A complex of Li replacing Ga and Al replacing Ga (Li_Ga–Al_Ga) in monoclinic Ga2O3 (charge -1, spin 1/2, on the Ga site with 4 O at a mean 1.84 Å and the Ga site with 6 O at a mean 2.00 Å, about C1 symmetry, nucleus: Ga with 4 O at 1.83 to 1.86 Å, 4.27 Å from the atom with the most spin) was studied in r2SCAN on HSE06 geometries, where its e²qQ/h for ⁶⁹Ga equals 14.9 MHz and its site spin magnetisation (Voronoi-cell integration) equals -0.001 electrons.

Within r2SCAN on HSE06 geometries, K replacing Ga (K_Ga) in wurtzite GaN (charge 0, spin 1, about Cs symmetry, nucleus: Ga with 4 N at 1.92 to 1.96 Å, 1.96 Å from the atom with the most spin, mean of 2 alike) is found to have an e²qQ/h for ⁶⁹Ga of 17.5 MHz and a site spin magnetisation (Voronoi-cell integration) of -0.005 electrons.